## cubic BaSrNiSbO6 [F-43m]
r2SCAN meta-GGA results
density of states within about 0.2 eV of the Fermi energy: 0.161 states/eV per atom